Calculated properties

With HSE06 ΔSCF on r²SCAN+rVV10 geometries, we obtain for a Cl atom (in Cl3H2HfO3Zr; bonded to Zr; accepting an H bond from O; one of 3 alike) of the adsorbed product of the step Hf-O-H* + ZrCl4 → Hf-O-ZrCl3* + HCl (earlier: HfCl4 binds at O-H and loses Cl as HCl, then H2O replaces the grafted group's Cl with OH, releasing HCl (three times)) on α-cristobalite SiO2(101) with 4.9 single silanols per nm² (coverage 0.61 per nm²) (remark: not checked against measurements; the product may have lower forms) a Cl 2p3/2 BE shift (reference: Cl attached to Zr in ZrCl4 vapor) of -1.42 eV.